Calculated properties

| Formula | System | Functional | Remark | Share of the conduction band minimum on layer 1 from the bottom [%] | Share of the conduction band minimum on layer 2 from the bottom [%] | Share of the conduction band minimum on layer 3 from the bottom [%] | Share of the conduction band minimum on layer 4 from the bottom [%] |
|---|---|---|---|---|---|---|---|
| a 4-layer stack of MoSi2N4 in AbBcBbA BcCaCcB CaAbAaC BcCaCcB stacking | sites lettered from the bottom, anions in capitals | rev-vdW-DF2 with spin-orbit coupling | not checked against measurements | 0.00 | 0.00 | 100 | 0.00 |